Simulation summary

Task: estimate the RPBE//rev-vdW-DF2 result for SiH3 adsorbed on Ru(0001) precovered with 2.5 acac per nm² (1.59 nm² cell, acac: acetylacetonate) (remark: the same calculation in rev-vdW-DF2 missed its lab check on clean surfaces; the clean surface's cell may differ in width).
Answer: change in E_ads with respect to the pristine surface (positive = less strongly bound) 0.60 eV

Q: What does optB88-vdW//rev-vdW-DF2 give for CH2CH on Mo(110) with 8.0 preadsorbed O atoms per nm² (surface cell area 1.12 nm²) (remark: the same calculation in rev-vdW-DF2 missed its lab check on clean surfaces; the layer rearranges into a higher form than its reference, and a lower one may exist; an adsorbed state may be short-lived)?
A: The change in E_ads with respect to the pristine surface (positive = less strongly bound) is 0.87 eV.